Compound, Space group, Functional, Result
TaBe12, I4/mmm, r²SCAN, compression modulus 140 GPa
Gd2ReO5, P4/n, r²SCAN, magnetic moment per atom 0.00 μ_B/atom
K2UCl6, P-1, r2SCAN+U, first-neighbor distance r(U–Cl) 2.63 Å; first-neighbor distance r(K–Cl) 3.10 Å
Zr2MnZn6, P-3m1, r²SCAN, Zr-4d N(E_F) per eV per Zr atom 1.25; Mn-3d N(E_F) per eV per Mn atom 0.62; Zn-3d N(E_F) per eV per Zn atom 0.014
CrTiO4(SO4), P1, r²SCAN, formation energy from the elements -2.00 eV per atom
Rb2KAmCl6, R-3m, r2SCAN+rVV10, hole effective mass in the ab plane 15 m_0
C15H10N4O2, P-1, r2SCAN+rVV10 shifted to the HSE06 gap, refractive index at 589 nm in a direction 33° from the b axis 1.62; n(589 nm) at 21° from the a axis 2.00; refractive index at 589 nm at 40° to the c axis 2.13
ZrS2Br12, R-3m, r2SCAN+rVV10, energy offset between the first and second valence bands 0.03 eV
BaNi(SeO3)2, C2/c, r2SCAN+U, hole mass along the b-axis 2.1 m_0; effective mass of holes in a direction inclined at 28° to [10−1] 5.1 m_0; effective mass of holes in a direction inclined at 10° to [101] 13 m_0
Ba5CaTe6, C2/m, r2SCAN+rVV10, electron effective mass for density of states calculations 0.97 m_0; conduction band effective density of states N_c at room temperature 2.4e+19 per cm³; gap to the next-higher conduction band 0.36 eV; hole eff. mass 0.67 m_0; valence band DOS mass 1.4 m_0; 300 K effective density of valence-band states N_V 4e+19 per cm³
MgZr2, I4/mmm, r²SCAN, EFG V_zz (Mg) -1.61 ×10²¹ V/m²; Mg-site field-gradient asymmetry parameter 0.00; absolute value of eQV_zz/h at the magnesium nucleus 7.76 MHz; highest ν_NQR(Mg) 2.33 MHz; EFG V_zz (Zr) -2.03 ×10²¹ V/m²; Zr-site field-gradient asymmetry parameter 0.00
La3Pt4Sn4, Immm, r²SCAN, real permittivity ε′ at 633 nm 0.80; imaginary part of the dielectric constant at a wavelength of 633 nm 19